Calculated properties

The exchange of a host Lu atom with a neighboring Lu vacancy in lutetium monosilicide in Cmcm, #63 (3.43 Å jump with fractional vector 0, -0.28, -0.5) was studied in r2SCAN + a wind-force scattering model (remark: this method missed its lab check; its sign is often wrong in transition metals), where its electron-wind parameter K = ρZ_wind for I ∥ jump vector, counted negative when the wind drives the atom along the electron flow equals -113 uOhm cm, its wind effective valence–resistivity product K for current parallel to b (negative for momentum transfer that pushes the atom along the electron flow) equals -209 uOhm cm and its electron-wind coefficient K = Z*$_{wind}$ ρ for current along c (negative for a push along the electron flow) equals 112 uOhm cm.
Within PBEsol ΔSCF on r2SCAN+rVV10 geometries, an N atom (bonded to 2 C and Zr, and to Ru of the surface; one of 2 alike) of intact adsorbed Zr(NMe2)4 on Ru(0001) surface with a 1/4 ML p(2×2) oxygen adlayer in hcp hollow sites (coverage 0.99 per nm²) (remark: its lab check passed, but had no case like this) is found to have a BE(N 1s) relative to the Fermi edge with single-line experimental calibration of 397.75 eV.
Within PBE0-D3(BJ)//ωB97X-D3(BJ), the gas-phase dissociation SiH(NMe2) → SiH + NMe2 (remark: not checked against measurements) is found to have a D_0 of 3.94 eV.
Within ωB97X-D3(BJ), gaseous AlCl2(dmp) (name: dichloro(3-dimethylaminopropyl)aluminium) is found to have a Cl–Al–Cl valence angle of 113 deg, a minimum Cl-Al-N angle of 104 deg and a maximum Cl–Al–N valence angle of 106 deg.
Within r2SCAN+rVV10, a (001)-oriented SrMoO$_3$/P4mm-KNbO$_3$/SrMoO$_3$ heterostructure with SrO-terminated electrodes under short-circuit boundary conditions (17 cation planes thick, ending in NbO2, cubic perovskite SrMoO3 strained to fit the film, abrupt single-domain model, planes counted from the interface that the polarization points away from) (remark: not checked against measurements) is found to have a mean Bader charge per cation in cation plane 1 of 2.76 e, a mean Bader charge per cation in cation plane 2 of 0.83 e, a mean Bader charge per cation in cation plane 3 of 2.84 e, a mean Bader charge per cation in cation plane 4 of 0.83 e, a mean Bader charge per cation in cation plane 5 of 2.84 e and a mean Bader charge per cation in cation plane 6 of 0.83 e.
an isolated pair of neutral Ne and Mn atoms (lowest electronic state found, relative to the separate atoms) was studied in scalar-relativistic Hartree-Fock (remark: not checked against measurements), where its interatomic potential at 0.9 Å equals 77.02 eV, its interatomic potential at 1 Å equals 51.13 eV, its interatomic potential at 1.1 Å equals 33.84 eV, its interatomic potential at 1.2 Å equals 21.94 eV, its interatomic potential at 1.3 Å equals 14.05 eV and its interatomic potential at 1.4 Å equals 9.121 eV.
Within ωB97X-D3(BJ), gaseous GaBr3(C2H4)⁻ (doublet, anion of: tribromo(ethylene)gallium) is found to have a ZPE of 1.457 eV.
12.5% Si-substituted polar orthorhombic HfO$_2$ (Pca21) with layer-by-layer dopant filling of adjacent cation planes normal to a (stress-free, Hf28Si4O64 cell) was studied in PBEsol (remark: not checked against measurements), where its Hill bulk modulus, B$_H$ equals 209 GPa and its VRH shear modulus equals 100 GPa.
Within BEEF-vdW on rescaled rev-vdW-DF2 geometries, a single Ni_Si defect 1.5 Å beneath the Si-terminated CoSi$_2$(111) surface (remark: the same calculation in rev-vdW-DF2 missed its lab check on pure metals; the thin clean slab is slightly more stable with its upper planes slid) is found to have a substitutional incorporation energy of Ni from its ferromagnetic elemental solid, with the displaced Si placed in solid Si of 0.79 eV and an E$_{seg}$ (vs. equivalent site 6.1 Å deep, negative when this site is preferred) of 0.13 eV.
Within ωB97M-V//ωB97X-D3(BJ), the gas-phase dissociative electron attachment e⁻ + BMe2(O2CH) → BMe(O2CH)⁻ + CH3 (remark: not checked against measurements) is found to have a thermochemical reaction threshold ΔE(0 K) of 2.77 eV.
the reaction Pt(CH3)3Cp(g) + 2 SiH3Cl(g) → PtSi(s) + CpH(g) + SiCl2(g) + 3/2 C2H4(g) + 4 H2(g) was studied in ωB97M(2) with measured sublimation enthalpies and rev-vdW-DF2's formation energy of the solid (remark: the same calculation in ωB97M-V missed its lab check), where its 298 K reaction enthalpy equals 0.03 eV.
A Hf atom (in C3H8HfN; bonded to N, and to 4 O of the surface) of the adsorbed product of the step O-H* + (O)2Hf(NEtMe)2* → (O)3Hf(NEtMe)* + HNEtMe (earlier: Hf(NEtMe)4 binds at O-H and loses NEtMe as HNEtMe, then the grafted group loses NEtMe as HNEtMe to another O-H) on am-SiO$_2$ with a surface OH concentration of 4.1 per nm² (coverage 0.69 per nm²) was studied in PBEsol ΔSCF on r2SCAN+rVV10 geometries (remark: its lab check passed, but had no case like this; one small patch, and a learned potential made the glass; the surface is metastable, as it has a lower form; its calibration, in a metal, may not carry over; the product may have lower forms; less sure for a transition metal in a compound), where its E$_B$(Hf 4f7/2) (adsorbate-free surface E$_{vac}$ = 0, calibrated to one experimental line) equals 22.10 eV.
niobium(V) iodide in P$\bar{1}$, #2 was studied in r2SCAN+rVV10//rev-vdW-DF2 (remark: not checked against measurements; has imaginary modes), where its enthalpy of formation at 298 K from solid Nb and I2 gas at 1 bar (harmonic approximation) equals -0.844 eV per atom.
Within LDA, rock-salt GaN co-doped with 8.33 at.% Li and 8.33 at.% Nb (cation basis) (stress-free, one quasi-random Ga40Li4Nb4N48 cell) (remark: not checked against measurements) is found to have a lattice constant a of 4.211 Å.
Al(N(CH3)2)(CH3)2 adsorbed on Mo(110) was studied in r2SCAN+rVV10//rev-vdW-DF2 (remark: the same calculation in rev-vdW-DF2 missed its lab check; some starts fell apart, so it may be short-lived), where its adsorption energy ΔE$_{ads}$ (exothermic negative) equals -2.76 eV and its formation energy (reference phases: Al(s), CH$_4$(g), NH$_3$(g), H$_2$(g)) equals 0.45 eV.
an isolated He⁰–He⁰ atom pair (lowest electronic state found, relative to the separate atoms) was studied in scalar-relativistic PBE0 (remark: the same calculation in r2SCAN missed its lab check on noble gases' repulsion below 80 eV), where its interatomic potential at 0.25 Å equals 88.04 eV, its interatomic potential at 0.3 Å equals 65.09 eV, its interatomic potential at 0.35 Å equals 50.76 eV, its interatomic potential at 0.4 Å equals 40.52 eV, its interatomic potential at 0.45 Å equals 32.89 eV and its interatomic potential at 0.5 Å equals 27.02 eV.